neutral Sc atom interacting with a neutral Se atom in vacuum, screened-to-unscreened ratio of the internuclear potential, for the lowest state found / scalar-relativistic r²SCAN (remark: not checked against measurements) / screening function Φ(R = 0.6 Å) 0.0410 / screening function Φ(R = 0.7 Å) 0.0292 / screening function Φ(R = 0.8 Å) 0.0214 / screening function Φ(R = 0.9 Å) 0.0157 / screening function Φ(R = 1 Å) 0.0112 / screening function Φ(R = 1.1 Å) 0.00795
neutral Cu atom interacting with a neutral Pb atom in vacuum, screened-to-unscreened ratio of the internuclear potential, for the lowest state found / scalar-relativistic r²SCAN (remark: not checked against measurements; lacks spin-orbit coupling, which matters here) / screening function Φ(R = 1 Å) 0.00579 / screening function Φ(R = 1.1 Å) 0.00401 / screening function Φ(R = 1.2 Å) 0.00274 / screening function Φ(R = 1.3 Å) 0.00186 / screening function Φ(R = 1.4 Å) 0.00125 / screening function Φ(R = 1.5 Å) 0.000830
Re–Re pair (neutral atoms, isolated), screened-to-unscreened ratio of the internuclear potential, for the lowest state found / scalar-relativistic r²SCAN (remark: not checked against measurements; lacks spin-orbit coupling, which matters here) / screening function Φ(R = 1.1 Å) 0.00224 / screening function Φ(R = 1.2 Å) 0.00145 / screening function Φ(R = 1.3 Å) 0.000916 / screening function Φ(R = 1.4 Å) 0.000549 / screening function Φ(R = 1.5 Å) 0.000303 / screening function Φ(R = 1.6 Å) 0.000142
neutral S atom interacting with a neutral Pb atom in vacuum, screened-to-unscreened ratio of the internuclear potential, for the lowest state found / scalar-relativistic r²SCAN (remark: not checked against measurements) / screening function Φ(R = 0.3 Å) 0.123 / screening function Φ(R = 0.35 Å) 0.0966 / screening function Φ(R = 0.4 Å) 0.0770 / screening function Φ(R = 0.45 Å) 0.0618 / screening function Φ(R = 0.5 Å) 0.0501 / screening function Φ(R = 0.6 Å) 0.0342
an isolated pair of neutral Cl and Ge atoms, lowest electronic state found, the interaction energy over the bare nuclei's repulsion / scalar-relativistic r²SCAN (remark: not checked against measurements) / screening function Φ(R = 0.5 Å) 0.0682 / screening function Φ(R = 0.6 Å) 0.0446 / screening function Φ(R = 0.7 Å) 0.0298 / screening function Φ(R = 0.8 Å) 0.0210 / screening function Φ(R = 0.9 Å) 0.0152 / screening function Φ(R = 1 Å) 0.0111
neutral He atom interacting with a neutral Nb atom in vacuum, screened-to-unscreened ratio of the internuclear potential, for the lowest state found / scalar-relativistic r²SCAN (remark: not checked against measurements) / screening function Φ(R = 0.7 Å) 0.0444 / screening function Φ(R = 0.8 Å) 0.0322 / screening function Φ(R = 0.9 Å) 0.0235 / screening function Φ(R = 1 Å) 0.0169 / screening function Φ(R = 1.1 Å) 0.0119 / screening function Φ(R = 1.2 Å) 0.00821
an isolated pair of neutral He and Be atoms, lowest electronic state found, the interaction energy over the bare nuclei's repulsion / scalar-relativistic r²SCAN (remark: not checked against measurements) / screening function Φ(R = 0.25 Å) 0.393 / screening function Φ(R = 0.3 Å) 0.343 / screening function Φ(R = 0.35 Å) 0.296 / screening function Φ(R = 0.4 Å) 0.254 / screening function Φ(R = 0.45 Å) 0.217 / screening function Φ(R = 0.5 Å) 0.183
an isolated pair of neutral Na and Br atoms, lowest electronic state found, the interaction energy over the bare nuclei's repulsion / scalar-relativistic r²SCAN (remark: not checked against measurements) / screening function Φ(R = 0.2 Å) 0.267 / screening function Φ(R = 0.25 Å) 0.211 / screening function Φ(R = 0.3 Å) 0.166 / screening function Φ(R = 0.35 Å) 0.131 / screening function Φ(R = 0.4 Å) 0.105 / screening function Φ(R = 0.45 Å) 0.0862
neutral O atom interacting with a neutral Tl atom in vacuum, screened-to-unscreened ratio of the internuclear potential, for the lowest state found / scalar-relativistic r²SCAN (remark: not checked against measurements) / screening function Φ(R = 0.2 Å) 0.218 / screening function Φ(R = 0.25 Å) 0.169 / screening function Φ(R = 0.3 Å) 0.131 / screening function Φ(R = 0.35 Å) 0.103 / screening function Φ(R = 0.4 Å) 0.0824 / screening function Φ(R = 0.45 Å) 0.0668
an isolated pair of neutral Y and Bi atoms, lowest electronic state found, the interaction energy over the bare nuclei's repulsion / scalar-relativistic r²SCAN (remark: not checked against measurements) / screening function Φ(R = 0.35 Å) 0.0818 / screening function Φ(R = 0.4 Å) 0.0645 / screening function Φ(R = 0.45 Å) 0.0509 / screening function Φ(R = 0.5 Å) 0.0405 / screening function Φ(R = 0.6 Å) 0.0269 / screening function Φ(R = 0.7 Å) 0.0186
an isolated pair of neutral Ar and Au atoms, lowest electronic state found, the interaction energy over the bare nuclei's repulsion / scalar-relativistic r²SCAN (remark: not checked against measurements) / screening function Φ(R = 2.2 Å) 9.16e-05 / screening function Φ(R = 2.4 Å) 4.27e-05 / screening function Φ(R = 2.6 Å) 1.87e-05 / screening function Φ(R = 2.8 Å) 6.14e-06 / screening function Φ(R = 3 Å) -5.7e-07
neutral Li atom interacting with a neutral Ar atom in vacuum, screened-to-unscreened ratio of the internuclear potential, for the lowest state found / scalar-relativistic r²SCAN (remark: not checked against measurements) / screening function Φ(R = 1.2 Å) 0.0186 / screening function Φ(R = 1.3 Å) 0.0135 / screening function Φ(R = 1.4 Å) 0.00972 / screening function Φ(R = 1.5 Å) 0.00694 / screening function Φ(R = 1.6 Å) 0.00494 / screening function Φ(R = 1.8 Å) 0.00253
neutral Ne atom interacting with a neutral Ir atom in vacuum, screened-to-unscreened ratio of the internuclear potential, for the lowest state found / scalar-relativistic r²SCAN (remark: not checked against measurements; lacks spin-orbit coupling, which matters here) / screening function Φ(R = 0.9 Å) 0.0108 / screening function Φ(R = 1 Å) 0.00755 / screening function Φ(R = 1.1 Å) 0.00520 / screening function Φ(R = 1.2 Å) 0.00354 / screening function Φ(R = 1.3 Å) 0.00239 / screening function Φ(R = 1.4 Å) 0.00162
neutral H atom interacting with a neutral Sr atom in vacuum, screened-to-unscreened ratio of the internuclear potential, for the lowest state found / scalar-relativistic r²SCAN (remark: not checked against measurements) / screening function Φ(R = 0.05 Å) 0.669 / screening function Φ(R = 0.07 Å) 0.587 / screening function Φ(R = 0.1 Å) 0.493 / screening function Φ(R = 0.125 Å) 0.429 / screening function Φ(R = 0.15 Å) 0.375 / screening function Φ(R = 0.2 Å) 0.289
neutral Cl atom interacting with a neutral Ga atom in vacuum, screened-to-unscreened ratio of the internuclear potential, for the lowest state found / scalar-relativistic r²SCAN (remark: not checked against measurements) / screening function Φ(R = 1.1 Å) 0.00726 / screening function Φ(R = 1.2 Å) 0.00498 / screening function Φ(R = 1.3 Å) 0.00322 / screening function Φ(R = 1.4 Å) 0.00189 / screening function Φ(R = 1.5 Å) 0.000896 / screening function Φ(R = 1.6 Å) 0.000166
neutral Sr atom interacting with a neutral Lu atom in vacuum, screened-to-unscreened ratio of the internuclear potential, for the lowest state found / scalar-relativistic r²SCAN (remark: not checked against measurements) / screening function Φ(R = 0.35 Å) 0.0826 / screening function Φ(R = 0.4 Å) 0.0645 / screening function Φ(R = 0.45 Å) 0.0512 / screening function Φ(R = 0.5 Å) 0.0407 / screening function Φ(R = 0.6 Å) 0.0255 / screening function Φ(R = 0.7 Å) 0.0167
an isolated pair of neutral Ne and Os atoms, lowest electronic state found, the interaction energy over the bare nuclei's repulsion / scalar-relativistic r²SCAN (remark: not checked against measurements; lacks spin-orbit coupling, which matters here) / screening function Φ(R = 0.9 Å) 0.0105 / screening function Φ(R = 1 Å) 0.00742 / screening function Φ(R = 1.1 Å) 0.00516 / screening function Φ(R = 1.2 Å) 0.00356 / screening function Φ(R = 1.3 Å) 0.00246 / screening function Φ(R = 1.4 Å) 0.00172
an isolated pair of neutral Nb and Lu atoms, lowest electronic state found, the interaction energy over the bare nuclei's repulsion / scalar-relativistic r²SCAN (remark: not checked against measurements) / screening function Φ(R = 1.4 Å) 0.00103 / screening function Φ(R = 1.5 Å) 0.000657 / screening function Φ(R = 1.6 Å) 0.000399 / screening function Φ(R = 1.8 Å) 0.000115 / screening function Φ(R = 2 Å) -1.47e-05 / screening function Φ(R = 2.2 Å) -7.22e-05
neutral K atom interacting with a neutral As atom in vacuum, screened-to-unscreened ratio of the internuclear potential, for the lowest state found / scalar-relativistic r²SCAN (remark: not checked against measurements) / screening function Φ(R = 0.2 Å) 0.255 / screening function Φ(R = 0.25 Å) 0.195 / screening function Φ(R = 0.3 Å) 0.151 / screening function Φ(R = 0.35 Å) 0.121 / screening function Φ(R = 0.4 Å) 0.0994 / screening function Φ(R = 0.45 Å) 0.0819
neutral P atom interacting with a neutral Sb atom in vacuum, screened-to-unscreened ratio of the internuclear potential, for the lowest state found / scalar-relativistic r²SCAN (remark: not checked against measurements) / screening function Φ(R = 0.25 Å) 0.184 / screening function Φ(R = 0.3 Å) 0.148 / screening function Φ(R = 0.35 Å) 0.119 / screening function Φ(R = 0.45 Å) 0.0778 / screening function Φ(R = 0.5 Å) 0.0643 / screening function Φ(R = 0.6 Å) 0.0457
an isolated pair of neutral He and Sc atoms, lowest electronic state found, the interaction energy over the bare nuclei's repulsion / scalar-relativistic r²SCAN (remark: not checked against measurements) / screening function Φ(R = 0.25 Å) 0.289 / screening function Φ(R = 0.3 Å) 0.238 / screening function Φ(R = 0.35 Å) 0.194 / screening function Φ(R = 0.4 Å) 0.159 / screening function Φ(R = 0.45 Å) 0.131 / screening function Φ(R = 0.5 Å) 0.109
an isolated pair of neutral Sc and Tl atoms, lowest electronic state found, the interaction energy over the bare nuclei's repulsion / scalar-relativistic r²SCAN (remark: not checked against measurements) / screening function Φ(R = 0.3 Å) 0.118 / screening function Φ(R = 0.35 Å) 0.0922 / screening function Φ(R = 0.4 Å) 0.0725 / screening function Φ(R = 0.45 Å) 0.0577 / screening function Φ(R = 0.5 Å) 0.0467 / screening function Φ(R = 0.6 Å) 0.0316
neutral O atom interacting with a neutral Ba atom in vacuum, screened-to-unscreened ratio of the internuclear potential, for the lowest state found / scalar-relativistic r²SCAN (remark: not checked against measurements) / screening function Φ(R = 0.5 Å) 0.0673 / screening function Φ(R = 0.6 Å) 0.0461 / screening function Φ(R = 0.7 Å) 0.0329 / screening function Φ(R = 0.8 Å) 0.0233 / screening function Φ(R = 0.9 Å) 0.0157 / screening function Φ(R = 1 Å) 0.0101
neutral B atom interacting with a neutral Tc atom in vacuum, screened-to-unscreened ratio of the internuclear potential, for the lowest state found / scalar-relativistic r²SCAN (remark: not checked against measurements) / screening function Φ(R = 0.125 Å) 0.400 / screening function Φ(R = 0.15 Å) 0.347 / screening function Φ(R = 0.2 Å) 0.272 / screening function Φ(R = 0.25 Å) 0.220 / screening function Φ(R = 0.3 Å) 0.176 / screening function Φ(R = 0.35 Å) 0.140
an isolated pair of neutral Kr and I atoms, lowest electronic state found, the interaction energy over the bare nuclei's repulsion / scalar-relativistic r²SCAN (remark: not checked against measurements) / screening function Φ(R = 0.7 Å) 0.0246 / screening function Φ(R = 0.8 Å) 0.0172 / screening function Φ(R = 0.9 Å) 0.0122 / screening function Φ(R = 1 Å) 0.00896 / screening function Φ(R = 1.1 Å) 0.00674 / screening function Φ(R = 1.2 Å) 0.00513
an isolated pair of neutral Zr and Mo atoms, lowest electronic state found, the interaction energy over the bare nuclei's repulsion / scalar-relativistic r²SCAN (remark: not checked against measurements; r2SCAN's free Zr atom has a configuration that isn't the lowest in CCSD(T)) / screening function Φ(R = 1.6 Å) 0.000317 / screening function Φ(R = 1.8 Å) -7.16e-05 / screening function Φ(R = 2 Å) -0.000196
neutral Au atom interacting with a neutral Tl atom in vacuum, screened-to-unscreened ratio of the internuclear potential, for the lowest state found / scalar-relativistic r²SCAN (remark: not checked against measurements; lacks spin-orbit coupling, which matters here) / screening function Φ(R = 2 Å) 3.85e-05 / screening function Φ(R = 2.2 Å) -3.71e-05 / screening function Φ(R = 2.4 Å) -7.29e-05
neutral Se atom interacting with a neutral Pb atom in vacuum, screened-to-unscreened ratio of the internuclear potential, for the lowest state found / scalar-relativistic r²SCAN (remark: not checked against measurements; lacks spin-orbit coupling, which matters here) / screening function Φ(R = 1.1 Å) 0.00416 / screening function Φ(R = 1.2 Å) 0.00291 / screening function Φ(R = 1.3 Å) 0.00204 / screening function Φ(R = 1.4 Å) 0.00141 / screening function Φ(R = 1.5 Å) 0.000945 / screening function Φ(R = 1.6 Å) 0.000601
neutral Y atom interacting with a neutral Re atom in vacuum, screened-to-unscreened ratio of the internuclear potential, for the lowest state found / scalar-relativistic r²SCAN (remark: not checked against measurements) / screening function Φ(R = 0.8 Å) 0.0115 / screening function Φ(R = 0.9 Å) 0.00780 / screening function Φ(R = 1 Å) 0.00526
neutral Co atom interacting with a neutral In atom in vacuum, screened-to-unscreened ratio of the internuclear potential, for the lowest state found / scalar-relativistic r²SCAN (remark: not checked against measurements; r2SCAN's free Co atom has a configuration that isn't the lowest in CCSD(T)) / screening function Φ(R = 1 Å) 0.00792 / screening function Φ(R = 1.1 Å) 0.00561 / screening function Φ(R = 1.2 Å) 0.00393 / screening function Φ(R = 1.3 Å) 0.00270 / screening function Φ(R = 1.4 Å) 0.00185 / screening function Φ(R = 1.5 Å) 0.00125
neutral Kr atom interacting with a neutral Ir atom in vacuum, screened-to-unscreened ratio of the internuclear potential, for the lowest state found / scalar-relativistic r²SCAN (remark: not checked against measurements; lacks spin-orbit coupling, which matters here) / screening function Φ(R = 1.8 Å) 0.000267 / screening function Φ(R = 2 Å) 0.000106 / screening function Φ(R = 2.2 Å) 4.88e-05 / screening function Φ(R = 2.4 Å) 2.43e-05 / screening function Φ(R = 2.6 Å) 5.48e-06 / screening function Φ(R = 2.8 Å) -2.32e-06
an isolated pair of neutral Sr and Xe atoms, lowest electronic state found, the interaction energy over the bare nuclei's repulsion / scalar-relativistic r²SCAN (remark: not checked against measurements) / screening function Φ(R = 3.75 Å) 1.61e-05 / screening function Φ(R = 4 Å) 1.04e-05 / screening function Φ(R = 4.4 Å) 4.58e-06